trigonal Mn2Rh3Bi [P-3m1, no. 164] by HSE => density of states within about 0.2 eV of the Fermi level 0.201 states/eV per atom, spin polarisation near the Fermi level 65.59 %, largest spin moment on one atom 4.189 μB